Calculated properties

According to HSEsol, the (001) surface of Au2Al (Pnma) (17.7 Å film) has an electronic DOS in a window of about ±0.2 eV centered on the Fermi energy of 0.246 states/eV per atom.
At the r²SCAN level, the (11-20) surface of Sc4Ru2ZnGa (R-3m) (d_slab = 4.6 Å) shows an electronic DOS in a window of about ±0.2 eV centered on the Fermi energy of 0.969 states/eV per atom.
According to HISS, the (110) surface of AgZn2Ga (P4/mmm) (7.2 Å film) has an electronic DOS in a window of about ±0.2 eV centered on the Fermi energy of 0.253 states/eV per atom.
At the AM05 level, the (110) surface of LaZnSi (I41md) (d_slab = 7.5 Å) shows an electronic DOS in a window of about ±0.2 eV centered on the Fermi energy of 0.614 states/eV per atom.
At the HISS+SOC level, the (001) surface of Y2Pt2In3 (C2/m) (d_slab = 13.6 Å) shows an electronic DOS in a window of about ±0.2 eV centered on the Fermi energy of 0.450 states/eV per atom.
According to PBEsol, the (001) surface of Sr2Pd2In3 (C2/m) (d_slab = 7.0 Å) (remark: doubtful) has an electronic DOS in a window of about ±0.2 eV centered on the Fermi energy of 0.790 states/eV per atom.
At the HSE06 level, TaW2Mo2 (R-3m) shows an electronic DOS in a window of about ±0.2 eV centered on the Fermi energy of 0.348 states/eV per atom.
According to BEEF-vdW, the (11-20) surface of VMoC (P3m1) (d_slab = 4.4 Å) has an electronic DOS in a window of about ±0.2 eV centered on the Fermi energy of 1.044 states/eV per atom.
According to AM05, the (110) surface of ZrTa2Nb3 (P4/mmm) (d_slab = 9.3 Å) has an electronic DOS in a window of about ±0.2 eV centered on the Fermi energy of 1.411 states/eV per atom.
According to PBEsol, the (100) surface of La3Pd (Pnma) (7.2 Å film) has an electronic DOS in a window of about ±0.2 eV centered on the Fermi energy of 1.290 states/eV per atom.
At the vdW-DF-cx level, a freestanding sheet of TaMoS4 (Pmma) (1L nanosheet) shows an electronic DOS in a window of about ±0.2 eV centered on the Fermi energy of 0.459 states/eV per atom.
According to PBEsol, the (110) surface of CoPtCu (P4mm) (d_slab = 5.7 Å) has an electronic DOS in a window of about ±0.2 eV centered on the Fermi energy of 0.966 states/eV per atom, a spin polarisation of the electronic states near the Fermi level of -40.66 % and a maximum local spin moment of 1.972 μB.
According to v2-sregTM, the (101) surface of Nb4MoGe3 (I4/mcm) (d_slab = 11.3 Å) has an electronic DOS in a window of about ±0.2 eV centered on the Fermi energy of 0.532 states/eV per atom.
According to PBEsol, the (110) surface of YTi2Ru3 (P4/mmm) (d_slab = 4.4 Å) (remark: doubtful) has an electronic DOS in a window of about ±0.2 eV centered on the Fermi energy of 0.994 states/eV per atom.
According to vdW-DF-C09, the (001) surface of Pt2Ni (I41/amd) (d_slab = 17.1 Å) has an electronic DOS in a window of about ±0.2 eV centered on the Fermi energy of 1.643 states/eV per atom, a spin polarisation of the electronic states near the Fermi level of -44.01 % and a maximum local spin moment of 0.814 μB.
At the PBEsol level, Co2Pt2Ni3 (R3m) shows an electronic DOS in a window of about ±0.2 eV centered on the Fermi energy of 1.161 states/eV per atom, a spin polarisation of the electronic states near the Fermi level of -69.94 % and a maximum local spin moment of 1.847 μB.